Calculated properties

When ordered W₀.₅Mo₀.₅O₃ [Cmm2] (+1.5% [010] uniaxial strain, lateral dimensions fixed) is calculated with SevenNet-l3i5 (machine-learned potential), the strain-induced change in total energy is 1.984 meV atom⁻¹ and the σ (uniaxial, tension positive) is 2.828 GPa.

When ordered Ge₁.₅Si₁.₅N₄ [P-6] (biaxially strained by +2% in the (0001) plane) is calculated with SevenNet-l3i5 (machine-learned potential), the strain-induced change in total energy is 12.25 meV atom⁻¹ and the average in-plane stress (tensile positive) is 8.223 GPa.

We ran GFN1-xTB (tight binding) on Ga₅AlAs₆ [P3m1] (+1.6% [1-100] uniaxial strain) and found that its strain-induced change in total energy is 1.338 meV atom⁻¹ and its σ (uniaxial, tension positive) is 1.190 GPa.

We ran PET-MAD-S 1.6 (machine-learned potential) on Nb₂CN [P4/nmm] (+4.5% [001] uniaxial strain) and found that its strain-induced change in total energy is 27.14 meV atom⁻¹ and its σ (uniaxial, tension positive) is 15.46 GPa.

When orthorhombic GeS [Pnma] (+3.6% biaxial strain in the (100) plane) is calculated with r²SCAN+rVV10, the strain-induced change in total energy is 14.72 meV atom⁻¹ and the average in-plane stress (tensile positive) is 2.933 GPa.

We ran PBEsol on In₂GaAlO₆ [R3] (+3% (11-20) biaxial strain, out-of-plane dimension fixed) (remark: doubtful) and found that its strain-induced change in total energy is 23.55 meV atom⁻¹.

We ran MACE-MPA-0 (machine-learned potential) on Mn₆RuPd [P-6m2] (biaxially strained by +1.5% in the (0001) plane) and found that its strain-induced change in total energy is 4.008 meV atom⁻¹ and its average in-plane stress (tensile positive) is 3.276 GPa.

We ran PET-MAD-S 1.6 (machine-learned potential) on α-Sn [Fd-3m] (+3% [111] uniaxial strain) and found that its strain-induced change in total energy is 6.158 meV atom⁻¹ and its σ (uniaxial, tension positive) is 1.825 GPa.

When SnGe₇Si₄ [Cm] (biaxially strained by -0.75% in the (010) plane) is calculated with PET-OMat-S (machine-learned potential), the strain-induced change in total energy is 1.282 meV atom⁻¹ and the average in-plane stress (tensile positive) is -1.131 GPa.

When LaYO₃ [P3m1] (+1.2% [1-100] uniaxial strain) is calculated with SevenNet-0 (machine-learned potential), the strain-induced change in total energy is -0.122 meV atom⁻¹ and the σ (uniaxial, tension positive) is -0.230 GPa.

When SnOS [P2₁3] (+3% [110] uniaxial strain) is calculated with PBE, the strain-induced change in total energy is 1.524 meV atom⁻¹ and the σ (uniaxial, tension positive) is 0.929 GPa.

We ran PBE+D3 on CaMgCl₄ [C2/m] (+2% [010] uniaxial strain, lateral dimensions fixed) and found that its strain-induced change in total energy is 1.634 meV atom⁻¹ and its σ (uniaxial, tension positive) is 1.019 GPa.

When TaMoGeSi3 [Amm2] (+1.5% biaxial strain in the (001) plane) is calculated with PET-OMAD-S (machine-learned potential), the strain-induced change in total energy is 7.205 meV atom⁻¹ and the average in-plane stress (tensile positive) is 5.305 GPa.

We ran bond-order (force field) on zinc-blende ZnTe (biaxially strained by -0.8% in the (001) plane) and found that its strain-induced change in total energy is 0.749 meV atom⁻¹ and its average in-plane stress (tensile positive) is -0.556 GPa.

When θ-CuGa2 [P4/mmm] (+4.5% biaxial strain in the (001) plane) is calculated with PET-OMat-S (machine-learned potential), the strain-induced change in total energy is 18.05 meV atom⁻¹ and the average in-plane stress (tensile positive) is 3.494 GPa.

We ran MACE-MPA-0 (machine-learned potential) on cubic perovskite KNiF3 [Pm-3m] (+1.5% biaxial strain in the (001) plane, other dimensions held) (remark: not the ground state) and found that its strain-induced change in total energy is 2.828 meV atom⁻¹ and its average in-plane stress (tensile positive) is 2.138 GPa.

When Ni₅Ge₃ [C2/c] (biaxially strained by -1% in the (100) plane) is calculated with PET-MAD-S 1.6 (machine-learned potential), the strain-induced change in total energy is 1.672 meV atom⁻¹ and the average in-plane stress (tensile positive) is -2.214 GPa.

We ran PBEsol on cubic SrTiO₃ [Pm-3m] (-1.5% [001] uniaxial strain, lateral dimensions fixed) and found that its strain-induced change in total energy is 3.290 meV atom⁻¹ and its σ (uniaxial, tension positive) is -5.649 GPa.

We ran SevenNet-0 (machine-learned potential) on Mn3RhN [Pm-3m] (+3.6% biaxial strain in the (001) plane) and found that its strain-induced change in total energy is 16.04 meV atom⁻¹ and its average in-plane stress (tensile positive) is 6.682 GPa.

We ran PBEsol on Pt₃NiSi₄ [Cmc2₁] (-3% (001) biaxial strain, out-of-plane dimension fixed) (remark: doubtful) and found that its strain-induced change in total energy is 38.97 meV atom⁻¹.

We ran PET-OMat-S+D3(BJ) (machine-learned potential) on WMoS3Se [P3m1] (+1.5% uniaxial strain along [1-100]) and found that its strain-induced change in total energy is 2.366 meV atom⁻¹ and its σ (uniaxial, tension positive) is 2.824 GPa.

We ran SevenNet-0 (machine-learned potential) on Sr2HfRuO6 [P4/mmm] (-2.4% biaxial strain in the (100) plane) and found that its strain-induced change in total energy is 12.76 meV atom⁻¹ and its average in-plane stress (tensile positive) is -6.562 GPa.

When ordered Ge₀.₆₂₅Si₀.₃₇₅ [Cm] (+3% (001) biaxial strain, out-of-plane dimension fixed) is calculated with r2SCAN (remark: doubtful), the strain-induced change in total energy is 22.35 meV atom⁻¹.

When In2PAs [P-4m2] (+2.25% shear strain between [001] and [100]) is calculated with r2SCAN, the strain-induced change in total energy is 1.788 meV atom⁻¹ and the shearing stress (τ) is 0.947 GPa.

When InOF [Fddd] (biaxially strained by +0.75% in the (010) plane) is calculated with PBE, the strain-induced change in total energy is 0.337 meV atom⁻¹ and the average in-plane stress (tensile positive) is 1.383 GPa.

We ran MACE-MPA-0 (machine-learned potential) on PtPdNi2Si4 [Pm] (+2.4% biaxial strain in the (010) plane, other dimensions held) and found that its strain-induced change in total energy is 16.20 meV atom⁻¹ and its average in-plane stress (tensile positive) is 7.512 GPa.

When Cd₂Sn₄S₃Se₃ [P2/m] (biaxially strained by +2% in the (100) plane) is calculated with PBEsol, the strain-induced change in total energy is 4.885 meV atom⁻¹ and the average in-plane stress (tensile positive) is 1.689 GPa.

When HfCl₄ [P2/c] (-0.5% [001] uniaxial strain) is calculated with PET-OMAD-S+D3(BJ) (machine-learned potential), the strain-induced change in total energy is 0.070 meV atom⁻¹ and the σ (uniaxial, tension positive) is -0.185 GPa.

When Ruddlesden-Popper Ba2ZrO4 [I4/mmm] (+1.5% uniaxial strain along [110]) is calculated with RPBE (remark: doubtful: it includes the strain energy of another functional's geometry), the strain-induced change in total energy is 0.068 meV atom⁻¹.

We ran rigid-ion Morse (force field) on ordered Mg₀.₅Zn₀.₅O [P-4m2] (biaxially strained by -0.8% in the (110) plane) and found that its strain-induced change in total energy is 0.345 meV atom⁻¹ and its average in-plane stress (tensile positive) is -0.596 GPa.

We ran CHGNet 0.3.0 (machine-learned potential) on Co₃Ge₂ [P-6m2] (-1.5% [0001] uniaxial strain) and found that its strain-induced change in total energy is 1.928 meV atom⁻¹ and its σ (uniaxial, tension positive) is -3.338 GPa.

When WN₂ [P-6m2] (+1% [1-100] uniaxial strain) is calculated with optB88-vdW, the strain-induced change in total energy is 1.496 meV atom⁻¹ and the σ (uniaxial, tension positive) is 4.955 GPa.